| Formula | Space group | System | Theory | Result |
|---|---|---|---|---|
| CuZrGe (copper zirconium germanide) | I4/mmm | at the lattice parameters of CuTiGe | r2SCAN+SOC | density of states within about 0.2 eV of the Fermi energy 0.261 states/eV per atom |
| Ti-Pd-In compound TiPdIn | P6₃/mmc | at the lattice parameters of TiPdAl | DFT-r2SCAN | density of states within about 0.2 eV of the Fermi energy 0.641 states/eV per atom; direction-averaged ωp 4.892 eV; unscreened plasma energy in the basal plane 3.114 eV; bare c-axis plasma frequency ωp,c 7.239 eV; mean ρ0 × λ over crystal directions 10.09 10⁻¹⁶ Ω m²; in-plane ρ0 × λ (⊥ c) 22.68 10⁻¹⁶ Ω m² |
| TiBC | P63/mmc | on the lattice of ScBC | DFT-PBEsol | density of states within about 0.2 eV of the Fermi energy 0.574 states/eV per atom; direction-averaged ωp 6.309 eV; unscreened plasma energy in the basal plane 6.131 eV; bare c-axis plasma frequency ωp,c 6.651 eV; mean ρ0 × λ over crystal directions 6.281 10⁻¹⁶ Ω m²; in-plane ρ0 × λ (⊥ c) 6.816 10⁻¹⁶ Ω m² |
| YAlSi (yttrium aluminum silicide) | P4/nmm | - | DFT-PBEsol | density of states within about 0.2 eV of the Fermi energy 0.481 states/eV per atom; direction-averaged ωp 3.823 eV; unscreened plasma energy in the basal plane 3.683 eV; bare c-axis plasma frequency ωp,c 4.087 eV; mean ρ0 × λ over crystal directions 16.13 10⁻¹⁶ Ω m²; in-plane ρ0 × λ (⊥ c) 17.24 10⁻¹⁶ Ω m² |
| La-Rh-Zn compound LaRh₂Zn₃ | P6/mmm | uniaxially strained by -1% along [11̄00] | vdW-DF3-opt1 | density of states within about 0.2 eV of the Fermi energy 0.505 states/eV per atom |
| InBSb₂ | P4̄m2 | uniaxially strained by +2% along [100] | DFT-PBEsol | density of states within about 0.2 eV of the Fermi energy 0.151 states/eV per atom; strain energy 1.471 meV/atom; uniaxial tensile stress (negative in compression) 0.997 GPa |
| W-Ni-Al compound WNi₂Al₃ | P4/mmm | - | DFT-PBEsol | density of states within about 0.2 eV of the Fermi energy 0.384 states/eV per atom; polycrystalline shear modulus in the Voigt-Reuss-Hill approximation 86.17 GPa; VRH Young's modulus 224.1 GPa; C11 329.9 GPa; C12 100.8 GPa; C13 149.1 GPa |
| Hf-Cu-Ag-Zn compound HfCuAg₃Zn | R3m | - | DFT-HSE06 | density of states within about 0.2 eV of the Fermi energy 0.193 states/eV per atom |
| Ta-Nb-Sn compound TaNb₃Sn₂ | Amm2 | - | optB86b-vdW | density of states within about 0.2 eV of the Fermi energy 0.468 states/eV per atom |
| BaFeO3 | Pm-3m | -1.5% biaxial strain in the (001) plane | DFT-HSE06 | density of states within about 0.2 eV of the Fermi energy 0.088 states/eV per atom; spin polarization near the Fermi level 100 %; largest local magnetic moment (spin contribution) 3.686 μB; strain energy 4.835 meV/atom; average in-plane stress (σxx + σyy)/2 (tensile > 0) -4.268 GPa |
| YFe₂Ga₂C (yttrium iron gallium carbide) | P4/mmm | +3% biaxial (001) strain at constant perpendicular cell length | DFT-HSE06 | density of states within about 0.2 eV of the Fermi energy 0.271 states/eV per atom; strain energy 33.14 meV/atom; average in-plane stress (σxx + σyy)/2 (tensile > 0) 12.31 GPa |
| Y4AsP2Se | P2/m | +1.5% biaxial strain in the (001) plane | WC | density of states within about 0.2 eV of the Fermi energy 0.224 states/eV per atom |
| Ru-Al compound Ru₃Al₅ | Amm2 | - | DFT-r2SCAN | density of states within about 0.2 eV of the Fermi energy 0.680 states/eV per atom |
| Sc-Au-In compound ScAuIn | F4̄3m | - | DFT-r2SCAN | density of states within about 0.2 eV of the Fermi energy 1.032 states/eV per atom; Fermi-surface average of vF 2.956 10⁵ m/s; polycrystalline shear modulus in the Voigt-Reuss-Hill approximation 24.35 GPa; VRH Young's modulus 67.13 GPa; C11 126.7 GPa; C12 74.62 GPa |
| FeNi3Al4 | P4/mmm | +2.4% biaxial strain in the (100) plane | SCAN+rVV10 | density of states within about 0.2 eV of the Fermi energy 0.569 states/eV per atom; strain energy 11.96 meV/atom; average in-plane stress (σxx + σyy)/2 (tensile > 0) 6.973 GPa |
| GeHf₂Te₃ | P3̄m1 | - | WC | density of states within about 0.2 eV of the Fermi energy 0.710 states/eV per atom |
| Zr₂Ru₃GeSi₃ | Amm2 | - | DFT-PBEsol | density of states within about 0.2 eV of the Fermi energy 0.456 states/eV per atom; polycrystalline shear modulus in the Voigt-Reuss-Hill approximation 62.51 GPa; VRH Young's modulus 168.5 GPa; VRH Poisson's ratio 0.348; longitudinal wave velocity of the polycrystalline aggregate 5.863 km/s; speed of sound (shear waves, polycrystal) 2.833 km/s |
| LaCaSi₄ (lanthanum calcium silicide) | P6/mmm | - | DFT (LDA) | density of states within about 0.2 eV of the Fermi energy 0.488 states/eV per atom |
| ZrSi2-type HfSi₂ | - | under biaxial strain of +1.5% in the (010) plane | DFT-HSE06 | density of states within about 0.2 eV of the Fermi energy 0.237 states/eV per atom; strain energy 6.785 meV/atom; average in-plane stress (σxx + σyy)/2 (tensile > 0) 4.243 GPa |
| Y-Zn-Al compound Y₂ZnAl | P4/mmm | - | DFT-HSE06 | density of states within about 0.2 eV of the Fermi energy 0.463 states/eV per atom; Fermi-surface average of vF 4.683 10⁵ m/s |
| Ni₄GaAs₃ (nickel gallium arsenide) | P6̄m2 | - | DFT-HSE06 | density of states within about 0.2 eV of the Fermi energy 0.319 states/eV per atom |
| CdSnSe | P3m1 | - | r2SCAN+SOC | density of states within about 0.2 eV of the Fermi energy 0.322 states/eV per atom; Fermi-surface average of vF 7.537 10⁵ m/s |
| Ni-Cu compound NiCu₇ | Fm3̄m | - | AM05 | density of states within about 0.2 eV of the Fermi energy 0.330 states/eV per atom |
| 1T-PtSe₂ | - | - | r2SCAN+D3(BJ) | density of states within about 0.2 eV of the Fermi energy 0.139 states/eV per atom; Fermi-surface average of vF 3.426 10⁵ m/s |
| L21 ZrRu₂Sn | - | under biaxial strain of +1% in the (001) plane | MS-PBEl | density of states within about 0.2 eV of the Fermi energy 0.057 states/eV per atom; strain energy 3.771 meV/atom; average in-plane stress (σxx + σyy)/2 (tensile > 0) 3.853 GPa |
| Ag₃HF₂ | P3̄m1 | at the lattice parameters of Na₃HF₂ | DFT-PBEsol | density of states within about 0.2 eV of the Fermi energy 0.099 states/eV per atom |
| Nb3MoC2N2 | Pmm2 | - | DFT-PBEsol | density of states within about 0.2 eV of the Fermi energy 0.461 states/eV per atom; polycrystalline shear modulus in the Voigt-Reuss-Hill approximation 144.5 GPa; VRH Young's modulus 373.6 GPa; VRH Poisson's ratio 0.292; longitudinal wave velocity of the polycrystalline aggregate 7.701 km/s; speed of sound (shear waves, polycrystal) 4.170 km/s |
| Y₂CrN (yttrium chromium nitride) | R3̄m | +3% biaxial (0001) strain at constant perpendicular cell length | DFT-r2SCAN | density of states within about 0.2 eV of the Fermi energy 0.487 states/eV per atom; Fermi-surface average of vF 3.255 10⁵ m/s; spin polarization near the Fermi level 14.74 %; largest local magnetic moment (spin contribution) 4.242 μB; strain energy 21.16 meV/atom; average in-plane stress (σxx + σyy)/2 (tensile > 0) 5.207 GPa |
| CaPtCuSi₂ (calcium platinum copper silicide) | I4̄m2 | - | DFT (LDA) | density of states within about 0.2 eV of the Fermi energy 0.446 states/eV per atom |
| Hf-Rh-Zn-Ga compound HfRh₄Zn₂Ga | P4/mmm | - | SCAN | density of states within about 0.2 eV of the Fermi energy 0.186 states/eV per atom |
| Pt2AgGa | I4/mmm | - | DFT (LDA) | density of states within about 0.2 eV of the Fermi energy 0.263 states/eV per atom; Fermi-surface average of vF 9.784 10⁵ m/s |
| Pd-Sn compound Pd₃Sn | I4/mmm | at the lattice parameters of Ni₃Sn | DFT (LDA) | density of states within about 0.2 eV of the Fermi energy 0.262 states/eV per atom; Fermi-surface average of vF 9.680 10⁵ m/s |